Calculated properties

Within r2SCAN+U, tetragonal CuCoFeF6 (P4_2nm, #102) is found to have an isochoric specific heat at 298 K of 0.665 J/(g K).

Within r2SCAN, TiIrZnAl (F-43m) is found to have an isochoric specific heat at 298 K of 0.273 J/(g K).

monoclinic CsAuPSeS2 (C2/m, #12) was studied in r2SCAN+rVV10, where its isochoric specific heat at 298 K equals 0.266 J/(g K).

Ba3Sc2TeO9 (P63mc) was studied in r2SCAN, where its isochoric specific heat at 298 K equals 0.389 J/(g K).

cubic LiInRh4O8 (F-43m, #216) was studied in r2SCAN, where its isochoric specific heat at 298 K equals 0.390 J/(g K).

Within r2SCAN, tetragonal lithium indate is found to have an isochoric specific heat at 298 K of 0.528 J/(g K).

cubic LaRhTe (F-43m, #216) was studied in r2SCAN+rVV10, where its isochoric specific heat at 298 K equals 0.198 J/(g K).

cubic Ba2AgSb (Fm-3m, #225) was studied in r2SCAN+rVV10, where its isochoric specific heat at 298 K equals 0.196 J/(g K).

cubic rubidium chloride (RbCl) (Pm-3m, #221) was studied in r2SCAN+rVV10, where its isochoric specific heat at 298 K equals 0.404 J/(g K).

monoclinic ZnSeF (C2, #5) was studied in r2SCAN, where its isochoric specific heat at 298 K equals 0.416 J/(g K).

cubic TaMnIrAl (F-43m, #216) was studied in r2SCAN, where its isochoric specific heat at 298 K equals 0.198 J/(g K).

Sr2GeO4 (Ama2) was studied in r2SCAN, where its isochoric specific heat at 298 K equals 0.448 J/(g K).